First-principles data

The (001) surface of rock-salt niobium carbide (Fm-3m, no. 225) (17.7 Å film) was studied in MEAM (force field), where its surface energy γ equals 2.46 J m-2. Experiment gives NbC (Fm-3m) a mean surface energy of 2.35 J/m².
Cobalt-site boron (BCo) in CsCl-type FeCo (1 in 16) was studied in PBEsol, where its spin polarization P close to the Fermi level equals -54.79 %, its net magnetic moment of the simulation cell (spin only) equals 67.23 μ_B and its maximum site-projected spin moment equals 2.664 μ_B.
Within PBE+D3(BJ), tellurium-site phosphorus (PTe) (next to 3 Ga) in ordered In0.5Ga0.5Te (P-6m2, no. 187) (1 in 16) is found to have a ΔE_sub of 0.74 eV.
Mg4SeSTe2 (Pm, no. 6) was studied in HSEsol, where its theoretical band gap equals 2.61 eV.
Within PBEsol, the (11-20) surface of Zn3S2Se (P3m1, no. 156) (3.9 Å film) is found to have an electron affinity χ of 3.27 eV.
Within PBEsol, the neutral oxygen vacancy (VO) (site 3 of 4) in ScYSi2O7 (C2, no. 5) (33-atom cell) is found to have a mean outward displacement of first-shell atoms from the defect site of -0.284 Å and a maximum change in position of a host atom of 0.307 Å.
Within PBEsol, a neutral Al vacancy (next to 1 In and 3 Se) in a sheet of Al2InGaSe4 (32-atom cell) is found to have a work function φ of 5.74 eV.
The (100) surface of FeMn2Ge (Ama2, no. 40) (4.2 Å film) was studied in LDA (remark: doubtful: it includes the strain energy of another functional's geometry), where its surface energy γ equals 2.28 J m-2.
The (001) surface of scheelite-type yttrium chromate(V) (8.4 Å film) was studied in PBEsol, where its surface energy γ equals 0.71 J m-2.
CdI2-type platinum dioxide was studied in PBE+D3(BJ), where its average volume per atom equals 11.8 Å3/atom.
Within PBEsol, iron-site cobalt (CoFe) in Fe2BaS4 (P63, no. 173) (1 in 8) is found to have a net magnetic moment of the simulation cell (spin only) of 1 μ_B and a maximum site-projected spin moment of 2.648 μ_B.
A neutral Pd vacancy in PdZnAl4 (R-3m) (24-atom cell, from the pure elements) was studied in WC (remark: doubtful: it includes the strain energy of another functional's geometry), where its formation enthalpy equals 2.96 eV.
Titanium-site zirconium (ZrTi) in MAX-phase Ti2CGe (1 in 16) was studied in PBE (remark: doubtful: the average over energy may be far from the value at the Fermi level itself, and can even change the other way), where its density of states within about 0.4 eV of the Fermi energy equals 0.419 states/eV per atom.
Within PBEsol, PdAgLiH2 (Cmcm, no. 63) is found to have a theoretical band gap of 0.00 eV.
The (001) surface of PtBaSi (P213, no. 198) (9.9 Å film) was studied in CHGNet 0.3.0 (machine-learned potential), where its surface energy γ equals 0.48 J m-2.
The (110) surface of zinc-blende titanium carbide (F-43m, no. 216) (14.9 Å film) was studied in LAK (remark: doubtful: it includes the strain energy of another functional's geometry), where its surface energy γ equals 2.08 J m-2. Measurements on TiC (Fm-3m) find a mean surface energy of 1.19 J/m² (polycrystal).
Nb2RuPt (P4/mmm) was studied in rev-vdW-DF2, where its density of states within about 0.2 eV of the Fermi energy equals 0.761 states/eV per atom and its average electron speed at the Fermi level equals 4.518 10⁵ m/s.
Within RPBE, the (001) surface of ReSTe (F-43m, no. 216) (5.1 Å film) (remark: doubtful: it includes the strain energy of another functional's geometry) is found to have a surface energy γ of 0.36 J m-2.
A slab model of the (001) surface of WTa2Si6 (about 13 Å thick ({0001} on the underlying hexagonal axes), with Nb for the outermost Ta) was studied in PBE, where its density of states within about 0.2 eV of the Fermi energy equals 0.542 states/eV per atom.
Within PBE+D3(BJ), SbNbS4 (P-6m2, no. 187) is found to have a density of states within about 0.4 eV of the Fermi energy of 0.544 states/eV per atom.
Within PET-OMat-S (machine-learned potential), a neutral gallium-on-indium antisite defect (GaIn) in GaIn2P3 (I-4m2, no. 119) (under -1% of biaxial strain in the (001) plane (on the ordered crystal's own axes), 30-atom cell, from the pure elements) is found to have a formation enthalpy of -0.43 eV.
The neutral titanium vacancy (VTi) (site 2 of 2) in MoTi4N5 (C2/m, no. 12) (30-atom cell) was studied in r2SCAN+rVV10, where its density of states within about 0.4 eV of the Fermi energy equals 0.326 states/eV per atom.
A slab model of the (001) surface of iron monoboride (about 7 Å thick, with Ga for the outermost B) was studied in RPBE, where its net spin moment equals 0.67 μB per atom.
The (110) surface of PbCoNb (F-43m, no. 216) (8.5 Å film) was studied in r2SCAN+rVV10, where its work function φ equals 4.29 eV.
Within revPBE+D3(BJ), the (11-20) surface of GaIn3N3As (P3m1, no. 156) (5.4 Å film) is found to have an electron affinity χ of 4.51 eV.
Ti4NbC2N3 (R3m) was studied in SevenNet-0 (machine-learned potential), where its bulk modulus equals 290 GPa.
The (110) surface of AlPtCo2 (Pmmm, no. 47) (6.4 Å film) was studied in PBEsol, where its net spin moment equals 0.75 μB per atom.
zinc-blende gallium arsenide was studied in r2SCAN, where its unit-cell edge length a equals 5.667 Å, its mass density equals 5.279 g/cc, its average nearest-neighbor distance ⟨dNN⟩ equals 2.454 Å and its average distance between As and its 4 nearest neighbours equals 2.454 Å. In the lab, it shows a = 5.65 Å (300 K) and a density of 5.32 g/cm³ (zincblende, 300 K).
A neutral native oxygen interstitial (O_i) in TiSc2SiO7 (Cm, no. 8) (33-atom cell, from the pure elements) was studied in LDA (remark: doubtful: it includes the strain energy of another functional's geometry), where its formation enthalpy equals 0.35 eV.
Indium-site molybdenum (MoIn) in GaInO3 (R32, no. 155) (1 in 8) was studied in PBEsol, where its ΔE_sub equals 0.91 eV.
The (001) surface of AuAl (Pnma) (6.3 Å film) was studied in LDA (remark: doubtful: it includes the strain energy of another functional's geometry), where its surface energy γ equals 1.36 J m-2.
The (110) surface of CuNiIrRu (Pmm2, no. 25) (8.7 Å film) was studied in LDA, where its work function φ equals 5.41 eV.